First-principles data

AuCrTe2 in No. 164; AM05 (remark: doubtful: it includes the strain energy of another functional's geometry); formation energy 0.1 eV per atom
BiSbS3 in Cc; DFT-PBE; formation energy -0.2 eV per atom
GeS8SiSn2 in No. 47; DFT-PBEsol; formation energy -0.2 eV per atom
AlNbRu2 in No. 225; DFT-PBE; formation energy -0.7 eV per atom
Ag2BrF in No. 59; DFT-PBE; formation energy -0.7 eV per atom
HfO8Ti2W in No. 21; revPBE (remark: doubtful: it includes the strain energy of another functional's geometry); formation energy -2.7 eV per atom
C2GaHg2Ni5 in No. 127; DFT-PBE; formation energy 0.3 eV per atom
GeSi9 in No. 160; AM05 (remark: doubtful: it includes the strain energy of another functional's geometry); formation energy 0.0 eV per atom
HgCdSeTe in R3m; PET-OMat-S (machine-learned potential); formation energy -0.2 eV per atom
Bi2Te2S in R3m; rev-vdW-DF2; formation energy -0.3 eV per atom
CuLa2S6V in No. 225; DFT-PBE (remark: doubtful: it includes the strain energy of another functional's geometry); formation energy -1.1 eV per atom
ZrTiTa2Si4 in Pmm2; AM05 (remark: doubtful: it includes the strain energy of another functional's geometry); formation energy -0.5 eV per atom
CdSSeZn in No. 160; rSCAN (remark: doubtful: it includes the strain energy of another functional's geometry); formation energy -0.8 eV per atom
AsMnPV in No. 156; WC (remark: doubtful: it includes the strain energy of another functional's geometry); formation energy -0.5 eV per atom
AlCoNiTi in No. 47; DFT-PBE; formation energy -0.5 eV per atom
BiGeSbTe4 in No. 119; DFT-PBE (remark: doubtful: it includes the strain energy of another functional's geometry); formation energy 0.0 eV per atom